amorphous HfO2 film surface with an areal OH density of 6.7/nm², reaction [C6H5N]H* + ZrCp(NMe2)3 → [C6H5N]Zr(C5H5)(NMe2)2* + HNMe2 (ZrCp(NMe2)3 = (cyclopentadienyl)tris(dimethylamido)zirconium) at a full inhibitor layer of aniline (bound by aniline + OH* → C6H6N* + H2O; 4.2 per nm²), supercell area 1.19 nm², p_gas = 10 Pa by transition-state theory on ωB97M-V//r2SCAN+rVV10 (remark: not checked against measurements; from a constrained structure, not a true saddle; one patch of a glass that a learned potential made; the final products' energy is unknown; with estimated vibrations) -> log10 of the net rate per site in s⁻¹, ignoring competing reactions (150 °C) -35.1, log10 of the net rate per site in s⁻¹, ignoring competing reactions (250 °C) -29.4, log10 of the net rate per site in s⁻¹, ignoring competing reactions (350 °C) -25.6
bare Mo(110), reaction WCl5 → WCl* + Cl* + Cl* + Cl* + Cl*, 1.12 nm² cell, gas at 10 Pa by transition-state theory on r2SCAN+rVV10 (remark: this method missed its lab check on sticking probabilities; an upper limit; no saddle was found) -> log10 of the net rate per site in s⁻¹, ignoring competing reactions (150 °C) 4.1, log10 of the net rate per site in s⁻¹, ignoring competing reactions (250 °C) 4.1, log10 of the net rate per site in s⁻¹, ignoring competing reactions (350 °C) 4.0, log10 of the net rate per site in s⁻¹, ignoring competing reactions (450 °C) 4.0
bare Cu(111), reaction Ru(EtCp)(dmpd) → Ru(dmpd)* + EtCp* (Ru(EtCp)(dmpd) = (2,4-dimethylpentadienyl)(ethylcyclopentadienyl)ruthenium) at a full inhibitor layer of butanethiol (bound by BuSH → C4H9S* + ½ H2; 6.1 per nm²), 1.48 nm² cell, gas at 10 Pa by transition-state theory on optB88-vdW//r2SCAN+rVV10 (remark: not checked against measurements; a surface atom is drawn up, over an unknown barrier; from a constrained structure, not a true saddle; its electronic state is in doubt; the final products' energy is unknown; with estimated vibrations) -> log10 of the net rate per site in s⁻¹, ignoring competing reactions (150 °C) -40.6, log10 of the net rate per site in s⁻¹, ignoring competing reactions (250 °C) -33.1, log10 of the net rate per site in s⁻¹, ignoring competing reactions (350 °C) -28.0
OH-terminated a-MoO3 (4.1 OH/nm²) as a model for molybdenum native oxide, reaction C4H12NSi* + H2 → C4H13NSi + H* at a full inhibitor layer of bis(dimethylamino)dimethylsilane (bound by SiMe2(NMe2)2 + H* → SiC4H12N* + C2H7N; 2.0 per nm²), supercell area 1.46 nm², p_gas = 10 Pa by transition-state theory on rev-vdW-DF2//r2SCAN+rVV10 (remark: r2SCAN+rVV10 missed its lab check on layers' densities and losses; from a constrained structure, not a true saddle; one patch of a glass that a learned potential made; with estimated vibrations) -> log10 of the net rate per site in s⁻¹, ignoring competing reactions (150 °C) -16.3, log10 of the net rate per site in s⁻¹, ignoring competing reactions (250 °C) -12.4, log10 of the net rate per site in s⁻¹, ignoring competing reactions (350 °C) -9.8, log10 of the net rate per site in s⁻¹, ignoring competing reactions (450 °C) -7.9
2×1 reconstruction of the Si0.5Ge0.5 (100) surface terminated with one hydrogen per dimerized atom, reaction Si-H* + MoO2Cl2 → Si-(MoO2Cl2·H)*, supercell area 1.22 nm², p_gas = 10 Pa by transition-state theory on r2SCAN+rVV10 (remark: this method missed its lab check on sticking probabilities; one random arrangement of the alloy; the product can fall back, so it assumes a further step that takes 1 s; with estimated vibrations) -> log10 of the net rate per site in s⁻¹, ignoring competing reactions (150 °C) -6.1, log10 of the net rate per site in s⁻¹, ignoring competing reactions (250 °C) -7.6, log10 of the net rate per site in s⁻¹, ignoring competing reactions (350 °C) -8.5, log10 of the net rate per site in s⁻¹, ignoring competing reactions (450 °C) -9.2
disordered RuO2 adlayer on Ru(0001) with surface OH coverage of 3.8 per nm² (model of native RuOx on Ru), reaction Ru(EtCp)2 → C14H17Ru* + H* (by C-H scission; Ru(EtCp)2 = bis(ethylcyclopentadienyl)ruthenium) at a full inhibitor layer of acetylacetone (enol) (bound by Hacac + OH* → C5H7O2* + H2O; 2.5 per nm²), less one molecule per cell,, supercell area 1.57 nm², p_gas = 10 Pa by transition-state theory on rev-vdW-DF2//r2SCAN+rVV10 (remark: not checked against measurements; its electronic state is in doubt; one patch of a glass that a learned potential made; the product can fall back, so it assumes a further step that takes 1 s; with estimated vibrations) -> log10 of the net rate per site in s⁻¹, ignoring competing reactions (150 °C) -14.2, log10 of the net rate per site in s⁻¹, ignoring competing reactions (250 °C) -14.2, log10 of the net rate per site in s⁻¹, ignoring competing reactions (350 °C) -14.3
amorphous Al2O3 film surface with an areal OH density of 7.2/nm², reaction O-H* + AlMe2(OiPr) → O-AlMe2* + iPrOH (AlMe2(OiPr) = isopropoxodimethylaluminium) at a full inhibitor layer of aniline (bound by aniline + OH* → C6H6N* + H2O; 4.5 per nm²), less one molecule per cell,, supercell area 1.11 nm², p_gas = 10 Pa by transition-state theory on ωB97M-V//r2SCAN+rVV10 (remark: not checked against measurements; from a constrained structure, not a true saddle; one patch of a glass that a learned potential made; the slab has a lower form; the top may be a constrained point on the way into the layer; with estimated vibrations) -> log10 of the net rate per site in s⁻¹, ignoring competing reactions (150 °C) -5.7, log10 of the net rate per site in s⁻¹, ignoring competing reactions (250 °C) -5.7, log10 of the net rate per site in s⁻¹, ignoring competing reactions (350 °C) -5.8
(101)-oriented α-cristobalite SiO2 capped with 4.9 Cl atoms per nm² of surface, reaction RuCp2 → Ru(C5H5)* + C5H5* (opening one of the surface's Si-O bonds; RuCp2 = bis(cyclopentadienyl)ruthenium), supercell area 1.63 nm², p_gas = 10 Pa by transition-state theory on optB88-vdW//r2SCAN+rVV10 (remark: r2SCAN+rVV10 missed its lab check on sticking probabilities; other bonds change too; the product can fall back, so it assumes a further step that takes 1 s; with estimated vibrations) -> log10 of the net rate per site in s⁻¹, ignoring competing reactions (150 °C) -72.7, log10 of the net rate per site in s⁻¹, ignoring competing reactions (250 °C) -61.1, log10 of the net rate per site in s⁻¹, ignoring competing reactions (350 °C) -53.3, log10 of the net rate per site in s⁻¹, ignoring competing reactions (450 °C) -47.6